First-principles data

When Hf2CuGe (P2_1/m, monoclinic) is calculated with GGA-PBEsol, the lowest ω_opt(Γ) (< 0 if imaginary) is 81.17 cm-1.
When Pd2Au8Ag (C2/m, monoclinic) is calculated with EAM (force field), the lowest ω_opt(Γ) (< 0 if imaginary) is 57.79 cm-1.
We ran SevenNet-l3i5 (machine-learned potential) on Cr2CoB2 (P4/mbm, tetragonal) and found that its lowest ω_opt(Γ) (< 0 if imaginary) is 161.2 cm-1.
When Pt4Pd5Zn (Pmmm, orthorhombic) is calculated with PET-MAD-S 1.6 (machine-learned potential), the lowest ω_opt(Γ) (< 0 if imaginary) is 24.44 cm-1.